DFT results

Zn4STeSe2 (space group Pm) by hybrid DFT (HSE06) (remark: doubtful: it includes the strain energy of another functional's geometry) → mixing energy relative to Zn$_{4}$STe$_{3}$ and Zn$_{4}$SSe$_{3}$ in the R3m structure 12.47 meV/atom